First-principles data

[vdW-DF-cx] TaSiAs (space group P4/nmm): density ρ = 9.86 g/cm³, energy above the convex hull of competing phases = -41 meV/atom, D(EF) = 0.25 per eV per atom
[r2SCAN] calcium ferrite-type CaAl2O4 (space group No. 62): density ρ = 3.99 g/cm³, energy above the convex hull of competing phases = 32 meV/atom, E_coh per atom = 6.24 eV per atom [observed: CaAl2O4 (monoclinic, P21/c): density = 2.98 g/cm³ (298 K)]
[r2SCAN] ScHf5C6 (space group No. 12): density ρ = 11.17 g/cm³, energy above the convex hull of competing phases = 23 meV/atom, E_coh per atom = 7.81 eV per atom, D(EF) = 0.23 per eV per atom
[r²SCAN+U] NdAg7Mn7InF48 (space group No. 1): density ρ = 4.57 g/cm³, energy above the convex hull of competing phases = 24 meV/atom